- Y<sub>2</sub>IrCu (space group #225): r2SCAN meta-GGA wavelength of the dip in reflectivity 560 nm, reflectance at the dip 36 %